Simulation summary

r²SCAN gives La2O5Ti [No. 107] a crystal density of 5.78 g/cm3 and an energy of cohesion of 6.92 eV atom⁻¹. Measurements on La2O5Ti (Pnma) find a density of 5500 kg/m³.
r²SCAN+rVV10 predicts that As6Ru5Ti6 [No. 38] has a crystal density of 7.95 g/cm3, a formation energy with respect to competing phases of 37 meV per atom, an energy of cohesion of 5.59 eV atom⁻¹ and a N(EF) of 0.64 per eV per atom.
r²SCAN gives quadruple perovskite CaCr4Cu3O12 a crystal density of 5.57 g/cm3, a formation energy with respect to competing phases of 24 meV per atom, an energy of cohesion of 4.99 eV atom⁻¹ and a N(EF) of 0.58 per eV per atom.
GGA-PBE predicts that Cs8S3 [No. 221] has a crystal density of 3.23 g/cm3, an energy of cohesion of 2.14 eV atom⁻¹ and a N(EF) of 0.12 per eV per atom.
r²SCAN gives BiCs2CuI6 [No. 160] a crystal density of 4.70 g/cm3, a formation energy with respect to competing phases of 27 meV per atom and an energy of cohesion of 2.49 eV atom⁻¹.
r²SCAN predicts that Au3Mn4Y [No. 123] has a crystal density of 10.66 g/cm3, a formation energy with respect to competing phases of 42 meV per atom, an energy of cohesion of 3.87 eV atom⁻¹ and a N(EF) of 0.37 per eV per atom.
r²SCAN gives Ti5Sn3C [P63/mcm] a crystal density of 6.61 g/cm3, a formation energy with respect to competing phases of 9 meV per atom, an energy of cohesion of 5.10 eV atom⁻¹ and a N(EF) of 0.73 per eV per atom.
r²SCAN+rVV10 gives Ag2NaSrTe4 [No. 99] (without spin polarization) a crystal density of 6.25 g/cm3, an energy of cohesion of 3.19 eV atom⁻¹ and a N(EF) of 0.285 per eV per atom.
r²SCAN+rVV10 gives YZnPO [R-3m] a crystal density of 5.14 g/cm3, a formation energy with respect to competing phases of -48 meV per atom and an energy of cohesion of 5.22 eV atom⁻¹.
GGA-PBE gives Os3Ta [No. 221] a crystal density of 20.57 g/cm3, an energy of cohesion of 8.47 eV atom⁻¹ and a N(EF) of 1.07 per eV per atom.
r²SCAN+U predicts that NiO4Sb [No. 13] has a crystal density of 6.54 g/cm3 and a formation energy with respect to competing phases of 118 meV per atom.
r²SCAN gives FeO6TaZn2 [No. 146] a crystal density of 7.23 g/cm3, a formation energy with respect to competing phases of 46 meV per atom and an energy of cohesion of 5.39 eV atom⁻¹.